First-principles data

| Compound | Symmetry | Method | Mean spin splitting at the Fermi level in r2SCAN [meV] |
|---|---|---|---|
| intermetallic LiBa₂Rh | R3m, no. 160 | r2SCAN with spin-orbit coupling | 26 |
| ScHf₃Si₄ (scandium hafnium silicide) | Pm, no. 6 | r2SCAN with spin-orbit coupling | 45 |
| intermetallic YAu | Cmcm, no. 63 | symmetry alone (an inversion centre) | 0.000 |
| WAlSi | P3212 | r2SCAN with spin-orbit coupling | 98 |